Computed values

Compound & Symmetry & Case & Functional & Remark & Result \\
\hline
K2NaAg3C6N6 & P-31m & neutral K interstitial, 54-atom cell & HSE06 & - & calculated largest E$_{g}$ near the Fermi energy 3.436 eV; calculated gap between the highest occupied and lowest unoccupied levels 0.000 eV \\
Sr$_{3}$ScCrO$_{6}$ & #167 & N on the O site, 1/24 substitution & r²SCAN & not the ground state & calculated largest E$_{g}$ near the Fermi energy 1.128 eV; calculated gap between the highest occupied and lowest unoccupied levels 0.567 eV \\
Mg$_{2}$Cd$_{3}$Zn$_{3}$S$_{8}$ & #6 & Cu on the Mg site (site 2 of 2), 1/4 substitution & HSE06 & doubtful: a hybrid seldom loses a moment, so this one has probably kept a false state from its start & calculated largest E$_{g}$ near the Fermi energy 2.513 eV; calculated gap between the highest occupied and lowest unoccupied levels 0.000 eV; total spin magnetic moment of the cell 0.000 μ_B; maximum local spin moment 0.000 μ_B \\
TlIn4I5 & R-3m & neutral I vacancy (site 3 of 3), 30-atom cell & HSE06 & - & calculated largest E$_{g}$ near the Fermi energy 1.572 eV; calculated gap between the highest occupied and lowest unoccupied levels 0.000 eV \\